Crystal	Symmetry	Case	Method	Remark	Result
tetragonal Cu₃AsS₄	I-42m	C incorporated on the S sublattice, 1 in every 16 substituted	r2SCAN	-	mean density of states in a window of roughly ±0.4 eV centred on E_F 0.311 states/eV per atom
tetragonal Zr-Mn-Au compound Zr₃Mn₂Au	P4/mmm	-	HISS	-	mean density of states in a window of roughly ±0.4 eV centred on E_F 0.403 states/eV per atom
cubic Laves phase TiCr₂	-	As incorporated on the Cr sublattice, 1 in every 16 substituted	MN15-L	doubtful: the average over energy may be far from the value at the Fermi level itself, and can even change the other way	mean density of states in a window of roughly ±0.4 eV centred on E_F 0.705 states/eV per atom
D022 NbPd₃	-	Sr incorporated on the Nb sublattice, 1 in every 9 substituted	optB88-vdW	-	mean density of states in a window of roughly ±0.4 eV centred on E_F 0.507 states/eV per atom
tetragonal Mo₄Ge₃Si₅	P4mm	neutral Mo on the Ge site (site 3 of 3), periodic cell with 48 atoms	LDA	-	mean density of states in a window of roughly ±0.4 eV centred on E_F 0.256 states/eV per atom
rhombohedral PbRu₂ZrO₆ (lead ruthenium zirconium oxide)	R3	Ga incorporated on the Pb sublattice, 1 in every 4 substituted	vdW-DF2	-	mean density of states in a window of roughly ±0.4 eV centred on E_F 0.538 states/eV per atom; spin polarization P close to the Fermi level -38.10 %; net spin magnetic moment per cell 6.922 μ_B; maximum atom-resolved spin moment 0.911 μ_B
tetragonal HfZrCN	I-4m2	-	mBEEF	-	mean density of states in a window of roughly ±0.4 eV centred on E_F 0.230 states/eV per atom
Sn4Si12C4Ge11P	Cm	-	PBEsol	-	mean density of states in a window of roughly ±0.4 eV centred on E_F 0.130 states/eV per atom